[DFT (r2SCAN)] calcium magnesium selenide (CaMgSe₂) (P4/mmm, #123): volume = 23.6 Å³ per atom
[PET-MAD-S 1.6 (machine-learned potential)] SrZnF5 (C2/c): shear modulus (Hill average) = 19.05 GPa, Young's modulus (Hill average) = 51.61 GPa, Poisson's ratio (Hill average) = 0.354, longitudinal speed of sound in a polycrystal = 4.754 km/s, transverse speed of sound in a polycrystal = 2.257 km/s, elastic Debye temperature = 301.7 K
[hybrid DFT (HSE06)] BeHg₃S₂Se₂ (Fmm2, #42): volume = 24.0 Å³ per atom
[SG4] Zr4SbC2As (P-6m2): formation energy = -1.00 eV per atom
[hybrid DFT (HSE06)] Mg3NCl2I (Pm): calculated smallest direct gap = 3.325 eV
[DFT-PBEsol] Pd-Ir compound Pd₇Ir (Fm3̄m, #225): density of states within about 0.2 eV of the Fermi level = 1.760 states/eV per atom, shear modulus (Hill average) = 70.59 GPa, Young's modulus (Hill average) = 191.9 GPa, elastic constant C11 = 280.3 GPa, elastic constant C12 = 199.9 GPa, elastic constant C44 = 102.8 GPa
[DFT (r2SCAN)] lutetium niobium nitride (LuNbN₂) (P6₃/mmc, #194): formation energy = -1.75 eV per atom
[HSEsol] NaLi3Te2 (P-4m2): calculated smallest direct gap = 3.241 eV